VNi3, (10-10) thin film, ca. 8 Å thick, outermost nickel exchanged for palladium
functional: DFT-HSE06
density of states within about 0.2 eV of the Fermi level: 0.430 states/eV per atom

Ba2MoWO6 (Fm-3m)
functional: r2SCAN+SOC
net magnetic moment: 0.20 μB per atom

cubic TaSi3Ge4 (P-43m)
functional: SCAN
remark: doubtful: it includes the strain energy of another functional's geometry
formation energy: 0.44 eV per atom

tetragonal ScIrCoB2 (I-4m2), neutral Ir_Co defect, 25-site supercell
functional: HSE12s
density of states within about 0.4 eV of the Fermi level: 0.312 states/eV per atom

tetragonal ordered Mg0.5Cd0.5S0.5Se0.5 (P4/mmm), (110) surface plane, 8.2 Å slab
functional: r2SCAN+SOC
remark: doubtful: it includes the strain energy of another functional's geometry
surface energy: 0.34 J/m²

monoclinic V2CdBr6 (C2/m)
functional: SevenNet-l3i5+D3(BJ) (machine-learned potential)
remark: not the ground state
formation energy: -1.02 eV per atom

cubic Sn6SiO8 (F-43m), Bi_Sn defect, 16.7% Bi substitution
functional: r2SCAN+rVV10
remark: doubtful: the cells may be in different spin or electronic states, so their differences needn't come from the stated change
net spin moment of the cell: 1 μB
largest spin moment on one atom: 0.457 μB

orthorhombic Zn3S2Te (Imm2)
functional: DFT-r2SCAN
lattice constant a: 3.990 Å
lattice constant b: 11.96 Å
lattice constant c: 5.604 Å

rhombohedral ordered ZnS0.5Te0.5 (R3m), As_S defect (site 1 of 2), on 1 of 8 sublattice sites
functional: DFT-r2SCAN
substitution energy: 1.83 eV

WTe2 (tungsten ditelluride), 2D sheet
functional: DFT-r2SCAN
electron affinity: 3.75 eV

orthorhombic Y4CoCu3 (Pmm2), Ni_Co defect, on 1 of 4 sublattice sites
functional: DFT-r2SCAN
substitution energy: -0.88 eV

orthorhombic Cd2HgS2Se (Cmc2_1)
functional: DFT-r2SCAN
volume: 26.7 Å³ per atom

triclinic Sn6Ge14As (P1), far configuration
functional: PET-OMat-S (machine-learned potential)
interaction energy of the pair (negative for attraction): 0.148 eV

rhombohedral Tl2MnGeCl6 (R-3)
functional: PET-OMat-S (machine-learned potential)
remark: not the ground state
volume: 27.3 Å³ per atom

hexagonal Sc6ZnSb2 (P-62m), neutral Zn_Sb defect, 27-site supercell
functional: MS-B86bl
density of states within about 0.4 eV of the Fermi level: 1.268 states/eV per atom

SrZnSn2 (P21/m)
functional: WC
remark: without LO-TO splitting
highest zone-center phonon frequency: 214 cm⁻¹

rhombohedral HfS2 (hafnium disulfide) (R-3m), 2D sheet, 2-layer stack
functional: HSE06+D3
mean distance to the nearest neighbour: 2.534 Å
height between the outermost atoms: 9.072 Å
mean spacing of the layers: 6.204 Å

β-bismuth trifluoride, (100) surface plane, 16.3 Å slab
functional: r2SCAN+D4
ionization potential: 7.52 eV

VRu4Ge3 (I4/mmm), (100) surface, 8.4 Å film
functional: DFT-r2SCAN
work function: 4.67 eV

Zr2Ti3Ni2 (C2/m)
functional: DFT (LDA)
density of states within about 0.2 eV of the Fermi level: 1.245 states/eV per atom

monoclinic As2OS2 (C2/m)
functional: r2SCAN+rVV10
mean electron effective mass: 0.47 electron masses

Zr3N2 (R-3c), neutral Zr interstitial, 30-atom cell
functional: DFT (LDA)
density of states within about 0.4 eV of the Fermi level: 0.493 states/eV per atom

cubic Ba2ZrMnO6 (Fm-3m)
functional: DFT-r2SCAN
remark: not the ground state
net magnetic moment: 0.30 μB per atom

β-tungsten, Pd_W defect (12-fold site), on 1 of 32 sublattice sites
functional: HISS
density of states within about 0.4 eV of the Fermi level: 0.305 states/eV per atom